a-InGaZnO4 cooled at a rate of 270 × 10¹² K/s, O atom (bonded to 1 In, 1 Ga and 2 Zn; 3.21 Å from the defect) at interstitial H (charge -1; as H on metal; nearest metals Ga at 1.5 Å, Zn at 2.5 Å, In at 2.6 Å, Zn at 2.9 Å and In at 3.3 Å) / r²SCAN (remark: such values missed their lab check; a learned potential made the glass; usually not the lowest form at this charge; the sign means little, as η is near 1) / quadrupole coupling C_Q of ¹⁷O: -3.22 MHz / field-gradient asymmetry η: 0.97